RPBE//rev-vdW-DF2 run on the reaction SiH2* → SiH* + H* on Si-terminated C49-TiSi2(021) (axes a < c < b) finished: activation barrier from the adsorbed reactant = 0.17 eV
DFT-r2SCAN run on Ir/Ir via interface, fcc (001) on both sides, with 6.8 Cl atoms/nm² at the interface, listed from the bottom up, close-packed rows parallel (remark: an idealized interface; a lower structure may exist) finished: mean Bader charge of the interlayer's Cl atoms = -0.36 e, shortest Cl-Ir distance = 2.33 Å
r2SCAN+rVV10 run on substrate-free HfO2 film 2 cation layers thick, cut parallel to the (001) plane of the monoclinic P21/c crystal, with 2 H2O taken up on each face per 26 Å² cell (remark: not checked against measurements) finished: mean bond length of OH bound to 2 cations (at the surface) = 2.18 Å, mean Bader charge of OH bound to 2 cations (at the surface) = -0.70 e, mean bond length of H2O bound to 1 cation (at the surface) = 2.32 Å, mean Bader charge of H2O bound to 1 cation (at the surface) = 0.02 e
transition-state theory on r2SCAN+rVV10 run on bare W(110), reaction [C2H3O2]* + MoCl5 → Cl* + [C2H3O2]MoCl4* at a full inhibitor layer of acetic acid (bound by AcOH → C2H3O2* + ½ H2; 7.4 per nm²), 1.48 nm² cell, gas at 10 Pa (remark: not checked against measurements; each molecule is taken to wait as the bound ion; the adsorbed precursor is ionized, so this holds only at about one per cell; with estimated vibrations) finished: Arrhenius activation energy of the reaction from the adsorbed state (400 °C) = 2.88 eV, log10 of the prefactor of the reaction from the adsorbed state in s⁻¹ (400 °C) = 11.4, log10 of the rate constant of the reaction from the adsorbed state in s⁻¹ (400 °C) = -10.2, log10 of the forward rate per site in s⁻¹, ignoring the reverse reaction (400 °C) = -10.5
r2SCAN+rVV10 run on wurtzite GaN with Sc on 16.7% of the cation sites, stress-free, one quasi-random Ga40Sc8N48 cell, single domain (remark: not checked against measurements) finished: piezoelectric constant e33 = 1.21 C/m², piezoelectric constant e31 = -0.50 C/m², piezoelectric constant e15 = -0.29 C/m², piezoelectric constant e31,f of a clamped film = -0.95 C/m²
HSE06 (partly with r2SCAN force constants) + T-matrix and Boltzmann transport run on beta-Si3N4, Na substitutional on Si, charge -3, no free-carrier scattering, 1e20 defects/cm³, averaged over directions (remark: the same calculation in r2SCAN missed its lab check on dopants that give free carriers; the defect's scattering is probably a little low; this method makes the pure crystal's conductivity far too high; a defect's relative effect may be much too large) finished: reduction of the lattice thermal conductivity at 300 K = 68 %
PBEsol ΔSCF on r2SCAN geometries run on wurtzite GaN [P63mc, no. 186], defect pair of a Si substitutional on Ga and an interstitial F atom, charge 0, atom: F with 1 Si at 1.79 Å, 2 Ga at 2.02 Å and 5 N at 2.21 to 2.34 Å, part of the defect (remark: such values missed their lab check, which had only other elements) finished: core-level F 1s binding-energy shift (relative to F on N's site at charge +2) = -2.05 eV
DFT-r2SCAN run on InGaZnO4 (amorphous), O atom (bonded to 2 In and 1 Ga; to 3 In and 1 Ga without the defect; 3.59 Å from the defect) at interstitial H (charge -1; as a hydroxyl; nearest metals Ga at 2.5 Å, Ga at 2.7 Å, In at 2.7 Å, Zn at 2.7 Å and Ga at 2.8 Å) (remark: such values missed their lab check; a learned potential made the glass; it may ionize in a larger cell; metals trap two of the electrons, and in HSE06 such forms are almost never as stable as charge +1; includes a lasting rearrangement of the glass) finished: quadrupole coupling C_Q of ¹⁷O = 4.96 MHz, field-gradient asymmetry η = 0.57
r2SCAN+rVV10 run on amorphous Si2N2O (1.7 NH2/nm², 3.4 OH/nm², 3.4 NH/nm²), reaction O-H* + SiH4 → O-SiH3* + H2, 1.18 nm² cell (remark: its edge-sharing tetrahedra may be unusually reactive; one patch of a glass that a learned potential made; the slab has a lower form) finished: length of the new Si-O bond in the product = 1.62 Å
PBEsol on HSE06 geometries run on 4H-SiC, defect pair of an As substitutional on Si and a N substitutional on C, 4H polytype, charge +1, spin 1/2, on the hexagonal site of C and the quasi-cubic site of Si, about Cs symmetry, nucleus: C with 4 Si at 1.86 to 1.90 Å, 4.67 Å from the atom with the most spin, mean of 2 alike finished: isotropic ¹³C hyperfine coupling a = 15.9 MHz, axial ¹³C hyperfine coupling b (A∥ = a + 2b) = 1.10 MHz, net spin on the atom (in its Voronoi cell) = 0.014 electrons
scalar-relativistic CCSD(T) run on Xe–Hg pair (neutral atoms, isolated), lowest electronic state found, classical scattering by the repulsive part of the potential, by centre-of-mass energy (remark: not checked against measurements) finished: momentum-transfer cross section (at 100 eV) = 6.15 Å², momentum-transfer cross section (at 300 eV) = 4.01 Å², momentum-transfer cross section (at 1000 eV) = 2.34 Å², momentum-transfer cross section (at 3000 eV) = 1.30 Å²
r2SCAN+rVV10 run on amorphous SiO2 after drying, with 1.4 free OH/nm² and exposed, strained Si centers, C atom (bonded to H and 2 C; C-C 1.37 to 1.41 Å) of intact adsorbed pyrrole, coverage 0.69 per nm² (remark: one small patch, and a learned potential made the glass; the surface is metastable, as it has a lower form) finished: bond length C-H = 1.08 Å, height above the adsorbate-free surface's top heavy atom = 0.4 Å
DFT-r2SCAN run on O vacancy near the SiO2/4H-SiC(11-20) interface, 0.6 Å into the amorphous SiO2 from interface 1 (remark: one site in one model; one charge is only metastable; the same calculation in HSE06 missed its lab check) finished: transition level above valence band of 4H-SiC (+2/+1) = -0.57 eV, transition level above valence band of 4H-SiC (+1/0) = -0.09 eV
optB88-vdW//r2SCAN+rVV10 run on bare Mo(110), reaction [C4H9S]* + MoCl5 → Cl* + [C4H9S]MoCl4* at a full inhibitor layer of butanethiol (bound by BuSH → C4H9S* + ½ H2; 5.9 per nm²), less one molecule per cell,, 1.54 nm² cell (remark: not checked against measurements; other bonds change too) finished: reaction energy (from the separated reactants to the adsorbed products) = -4.29 eV
PBEsol ΔSCF on r2SCAN+rVV10 geometries run on NiAl(110) (clean surface), C atom (bonded to 2 H, C and Ga; C-C 1.52 Å, C-Ga 1.99 Å) of intact adsorbed GaEt3, coverage 1.08 per nm² (remark: not checked against measurements; at best metastable, as a reacted form is lower) finished: core-level C 1s binding-energy shift (relative to C bonded to 2 H, C and Ga in gaseous GaEt3, after adding the adsorbate-free surface's work function) = -1.15 eV
HSE06 (partly with r2SCAN force constants) + T-matrix and Boltzmann transport run on diamond cubic Si [Fd-3m, no. 227], substitutional Er impurity, charge -1, Er relaxed off the site, no free-carrier scattering, 1e20 defects/cm³ (remark: the same calculation in r2SCAN missed its lab check on dopants that give free carriers; from a small supercell, whose images affect the defect strongly; rough, as an atom is too loosely held to be harmonic) finished: lattice thermal conductivity at 200 K = 44.4 W/(m K), lattice thermal conductivity at 400 K = 31.9 W/(m K), lattice thermal conductivity at 600 K = 25.6 W/(m K)